Simulation summary

an extra Ru atom in amorphous Y2O3, charge 0, mean over cells' lowest sites; r²SCAN (remark: a learned potential made the glass); Bader charge of Ru: 0.08 e; net spin moment: 0.0 μB
β-Si₃N₄(0001) surface with 6.0 NH₂ and 6.0 NH groups per nm², Ru atom (in a molecule with no bond to the surface; bonded to 10 C) of intact adsorbed (2,4-dimethylpentadienyl)(ethylcyclopentadienyl)ruthenium, adsorbate coverage of 0.67 per nm²; r2SCAN on r2SCAN+rVV10 geometries; Bader charge of Ru (ground state): 0.66 e; Bader charge of Ru (with the core hole, counting its charge): 0.39 e; adsorbate's gain of Bader electrons with the core hole (which overstates the charge transfer): 0.06